| crystal | space group | case | method | remark | result |
|---|---|---|---|---|---|
| ordered In0.5Al0.25Ga0.25N | P3m1, trigonal | +1.6% uniaxial strain along [11-20] | r²SCAN+rVV10 | doubtful: it includes the strain energy of another functional's geometry | total energy per atom referenced to zero strain 2.219 meV/atom |
| lithium aluminum tungsten oxide LiAlW2O8 | P2, monoclinic | -1.5% biaxial strain in the (100) plane | PET-OMAD-S (machine-learned potential) | - | total energy per atom referenced to zero strain 4.068 meV/atom; avg. in-plane stress (+ = tension) -4.300 GPa |
| Y2Se2HI | Pmm2, orthorhombic | +3% biaxial strain in the (010) plane | PET-MAD-S 1.6 (machine-learned potential) | - | total energy per atom referenced to zero strain 11.30 meV/atom; avg. in-plane stress (+ = tension) 2.252 GPa |
| HfTiCN | R-3m, rhombohedral | -1% uniaxial strain along [11-20] | PET-OMAD-S (machine-learned potential) | - | total energy per atom referenced to zero strain 1.303 meV/atom; uniaxial tensile stress (negative in compression) -3.885 GPa |
| ordered W0.25Mo0.75O3 | - | 2D sheet, -2% biaxial strain in its plane | DFT (r2SCAN) | doubtful | total energy per atom referenced to zero strain 9.806 meV/atom |
| BiSbSeTe2 | - | 2D sheet, +0.5% biaxial strain in its plane | PET-OMat-S (machine-learned potential) | - | total energy per atom referenced to zero strain 0.331 meV/atom; average in-plane stress σ2D (+ tensile, − compressive) 0.327 N/m |
| ordered Ga0.5Al0.5N | P3m1, trigonal | +2% biaxial strain in the (0001) plane | PET-MAD-S 1.6 (machine-learned potential) | - | total energy per atom referenced to zero strain 11.47 meV/atom; avg. in-plane stress (+ = tension) 8.173 GPa |
| zinc-blende GaAs | F-43m | +1.5% biaxial strain in the (001) plane, other dimensions held | Tersoff (force field) | - | total energy per atom referenced to zero strain 5.258 meV/atom; avg. in-plane stress (+ = tension) 2.404 GPa |
| thallium telluride Tl2Te5 | I4/m, tetragonal | -1.6% biaxial strain in the (110) plane | DFT (PBEsol) | - | total energy per atom referenced to zero strain 2.986 meV/atom; avg. in-plane stress (+ = tension) -0.856 GPa |
| MoSSe | P3m1, trigonal | +3% biaxial strain in the (0001) plane | PBE+D3(BJ) | - | total energy per atom referenced to zero strain 23.49 meV/atom; avg. in-plane stress (+ = tension) 6.716 GPa |
| lithium silver chloride Li2AgCl3 | Immm, orthorhombic | +1.6% biaxial strain in the (100) plane | DFT (PBEsol) | - | total energy per atom referenced to zero strain 1.767 meV/atom; avg. in-plane stress (+ = tension) 1.067 GPa |
| K3NaCr2O8 | P-3m1 | -1% uniaxial strain along [0001] | SevenNet-l3i5 (machine-learned potential) | - | total energy per atom referenced to zero strain 0.298 meV/atom; uniaxial tensile stress (negative in compression) -0.579 GPa |
| V2BiTaLi4O12 | R3, rhombohedral | +2.4% biaxial strain in the (0001) plane | MACE-MPA-0 (machine-learned potential) | - | total energy per atom referenced to zero strain 7.100 meV/atom; avg. in-plane stress (+ = tension) 4.296 GPa |
| Ca3PCl3 | Pm-3m, cubic | +3.6% shear strain between [110] and [001] | DFT (PBEsol) | - | total energy per atom referenced to zero strain 2.171 meV/atom; tangential stress 0.762 GPa |
| hexagonal BN | - | -0.75% biaxial strain in the (0001) plane | DFT-LDA | - | total energy per atom referenced to zero strain 3.654 meV/atom; avg. in-plane stress (+ = tension) -8.830 GPa |
| titanium chromium aluminum carbide TiCrAlC | P-3m1, trigonal | -2% biaxial strain in the (0001) plane | PET-MAD-S 1.6 (machine-learned potential) | - | total energy per atom referenced to zero strain 8.281 meV/atom; avg. in-plane stress (+ = tension) -5.818 GPa |
| Hf2CN | P4/mmm, tetragonal | -2.4% biaxial strain in the (001) plane | PET-MAD-S 1.6 (machine-learned potential) | - | total energy per atom referenced to zero strain 27.84 meV/atom; avg. in-plane stress (+ = tension) -16.86 GPa |
| yttrium lutetium oxide YLuO3 | R32, rhombohedral | +1% biaxial strain in the (11-20) plane | SevenNet-0 (machine-learned potential) | - | total energy per atom referenced to zero strain 1.854 meV/atom; avg. in-plane stress (+ = tension) 2.080 GPa |
| Zn5CdS5Se | P3m1, trigonal | -1.6% biaxial strain in the (10-10) plane | PET-OMat-S (machine-learned potential) | - | total energy per atom referenced to zero strain 4.073 meV/atom; avg. in-plane stress (+ = tension) -1.883 GPa |
| SnGeSi10 | Cm, monoclinic | +2.4% biaxial strain in the (001) plane, other dimensions held | GFN1-xTB (tight binding) | - | total energy per atom referenced to zero strain 14.45 meV/atom; avg. in-plane stress (+ = tension) 3.909 GPa |
| Mg2PBr | R3m, rhombohedral | -2% biaxial strain in the (11-20) plane | SevenNet-0 (machine-learned potential) | - | total energy per atom referenced to zero strain 2.562 meV/atom; avg. in-plane stress (+ = tension) -0.810 GPa |
| GeSi2O6 | C222, orthorhombic | -1% uniaxial strain along [001] | DFT (r2SCAN) | - | total energy per atom referenced to zero strain 0.378 meV/atom; uniaxial tensile stress (negative in compression) -0.804 GPa |
| ordered InP0.2As0.8 | I-4m2, tetragonal | -1.5% uniaxial strain along [110] | DFT-LDA | - | total energy per atom referenced to zero strain 0.939 meV/atom; uniaxial tensile stress (negative in compression) -0.737 GPa |
| SnGe2Te3 | P-3m1 | +1% biaxial strain in the (0001) plane | DFT (PBEsol) | - | total energy per atom referenced to zero strain 1.419 meV/atom; avg. in-plane stress (+ = tension) 0.883 GPa |
| Sn2CSi5 | Cmm2 | -1% uniaxial strain along [100] | PET-OMAD-S (machine-learned potential) | - | total energy per atom referenced to zero strain 0.872 meV/atom; uniaxial tensile stress (negative in compression) -1.310 GPa |
| ordered Ga0.5Al0.5Sb0.75As0.25 | R3m, rhombohedral | +0.5% biaxial strain in the (11-20) plane | hybrid DFT (HSE06) | doubtful: it includes the strain energy of another functional's geometry | total energy per atom referenced to zero strain 3.446 meV/atom |
| ordered Zn0.5Hg0.5S0.5Se0.5 | Pmm2, orthorhombic | +3% biaxial strain in the (001) plane | DFT (r2SCAN) | - | total energy per atom referenced to zero strain 7.691 meV/atom; avg. in-plane stress (+ = tension) 1.684 GPa |
| TiNbAlC | P-3m1 | +2.4% uniaxial strain along [0001] | PET-OMAD-S (machine-learned potential) | - | total energy per atom referenced to zero strain 5.596 meV/atom; uniaxial tensile stress (negative in compression) 5.513 GPa |
| orthorhombic LaTiO3 | Pnma | +1.5% biaxial strain in the (001) plane | PET-OMat-S (machine-learned potential) | - | total energy per atom referenced to zero strain 3.968 meV/atom; avg. in-plane stress (+ = tension) 3.342 GPa |
| cubic perovskite KZnF3 | Pm-3m | -1.6% uniaxial strain along [001] | DFT (PBE) | - | total energy per atom referenced to zero strain 1.019 meV/atom; uniaxial tensile stress (negative in compression) -1.526 GPa |
| Au5Ag | P2/m | -1.2% biaxial strain in the (001) plane | DFT (PBEsol) | doubtful | total energy per atom referenced to zero strain 4.425 meV/atom |
| niobium arsenide NbAs | I41md, tetragonal | +3% biaxial strain in the (100) plane, other dimensions held | DFT (PBE) | - | total energy per atom referenced to zero strain 32.51 meV/atom; avg. in-plane stress (+ = tension) 9.171 GPa |